crystal; symmetry; case; theory; remark; result
alpha-quartz silica; P3221, trigonal; Tc substitutional on Si (Tc_Si), charge +2, spin 1/2, about C2 symmetry, nucleus: O with 2 Si at 1.58 to 1.62 Å, 3.91 Å from the atom with the most spin, mean of 2 alike; r²SCAN on HSE06 geometries; -; "quadrupole coupling eQVzz/h of ¹⁷O -5.23 MHz; net spin on the atom (in its Voronoi cell) 0.001 electrons"
monoclinic hafnium oxide; -; defect pair of a F substitutional on O and a H interstitial defect (F_O–H_i), charge +1, spin 1/2, on the O site with 3 Hf at a mean 2.08 Å, about C1 symmetry, nucleus: O with 4 Hf at 2.12 to 2.29 Å, 2.13 Å from the atom with the most spin; HSE06; "this charge is never the stable one; the sign means little, as η is near 1"; "quadrupole coupling eQVzz/h of ¹⁷O 0.39 MHz; field-gradient asymmetry η 1"
sapphire (alumina); -; Sb substitutional on Al (Sb_Al), charge -3, spin 1/2, about C1 symmetry, nucleus: O with 4 Al at 1.82 to 2.00 Å, 3.0 Å from the atom with the most spin; r²SCAN on HSE06 geometries; this charge is never the stable one; "quadrupole coupling eQVzz/h of ¹⁷O 2.15 MHz; net spin on the atom (in its Voronoi cell) 0.085 electrons"